Computed values

Bi2OS2 (Cmc21); MACE-MPA-0 (machine-learned potential) (remark: doubtful: it relaxed to a cell whose proportions differ from the given one's by over 8%); E_form: -0.69 eV atom⁻¹
KCaClBr2 (Cmcm); HSE06; E_form: -2.24 eV atom⁻¹
FeSeO4 (Pmn21); GGA-PBEsol (remark: not the ground state); E_form: -0.73 eV atom⁻¹
La2FeAlO6 (I4/m); r²SCAN (remark: not the ground state); E_form: -3.18 eV atom⁻¹
Hf2Zn (I4/mmm); r²SCAN; E_form: -0.20 eV atom⁻¹
ordered GaP0.4As0.6 (Imm2); r²SCAN; E_form: -0.48 eV atom⁻¹
Cu6SeS3Cl4 (R3); MACE-MPA-0 (machine-learned potential); E_form: -0.27 eV atom⁻¹
Mg2Hg4S2Te3Se (P1); PET-OMat-S+D3(BJ) (machine-learned potential); E_form: -0.43 eV atom⁻¹
TaWMo2 (Immm); GGA-PBEsol; E_form: -0.10 eV atom⁻¹
Ag2SnFCl5 (I4mm); LDA (remark: doubtful: it includes the strain energy of another functional's geometry); E_form: -0.92 eV atom⁻¹
Ta6Cu3Pd (Amm2); PET-MAD-S 1.6 (machine-learned potential); E_form: -0.06 eV atom⁻¹
ordered Cd0.25Zn0.75Se0.5Te0.5 (Cm); MACE-MPA-0 (machine-learned potential); E_form: -0.58 eV atom⁻¹
CoGeTe (Pbca); r²SCAN; E_form: -0.13 eV atom⁻¹
Ag2GeSSe2 (Cmc21); r²SCAN; E_form: -0.25 eV atom⁻¹
SrCu2SiS4 (I-42m); HSE06; E_form: -1.05 eV atom⁻¹
Ti4Cu3Ag3 (Amm2); r²SCAN+D3(BJ)-ATM (remark: not the ground state; doubtful: it includes the strain energy of another functional's geometry); E_form: 0.06 eV atom⁻¹
Co7RhZn4B4 (P1); HSE06 (remark: doubtful: it includes the strain energy of another functional's geometry); E_form: 0.07 eV atom⁻¹
Zr4PtCu (P4/mmm); MACE-MPA-0 (machine-learned potential); E_form: -0.44 eV atom⁻¹
Rb2TlBr3 (Immm); AM05 (remark: doubtful: it includes the strain energy of another functional's geometry); E_form: -1.65 eV atom⁻¹
ordered Sn0.5Ge0.5Te (R3m), atomically thin sheet, 1 layer thick; rev-vdW-DF2; E_form: -0.05 eV atom⁻¹
ordered La2Ni3PtSi0.5Ge3.5 (I-42m); r²SCAN+rVV10; E_form: -0.81 eV atom⁻¹
Hf2TiN2 (C2/m); LDA (remark: doubtful: it includes the strain energy of another functional's geometry); E_form: -1.82 eV atom⁻¹
BaSrSi3 (Amm2); HSE06 (remark: doubtful: it includes the strain energy of another functional's geometry); E_form: -0.38 eV atom⁻¹
CaMg5ZnCu (Imm2); r²SCAN; E_form: -0.07 eV atom⁻¹
Ba2Au6AgZn (C2/m); GGA-PBEsol; E_form: -0.39 eV atom⁻¹
AgCuAlGaSe4 (Pm); GGA-PBEsol; E_form: -0.47 eV atom⁻¹
Bi2STeI2 (Pm); r²SCAN+D3(BJ); E_form: -0.57 eV atom⁻¹
Zn3Ga2Ge3N8 (P-4); r²SCAN; E_form: -0.37 eV atom⁻¹
MgB2S4 (I4/m); r²SCAN+D3(BJ)-ATM; E_form: -0.80 eV atom⁻¹
Hf2Nb2C3 (C2/m); OFR2 (remark: doubtful: it includes the strain energy of another functional's geometry); E_form: -0.90 eV atom⁻¹
LiAlSnSe4 (Imma); GGA-PBEsol; E_form: -0.74 eV atom⁻¹
AgInTeSe (P21); MACE-MPA-0 (machine-learned potential); E_form: -0.34 eV atom⁻¹